Computed values

| Formula | Space group | Method | Elastic constant C46 [GPa] |
|---|---|---|---|
| Ni7Ge8 | P2/m | DFT (r2SCAN) | 0.7 |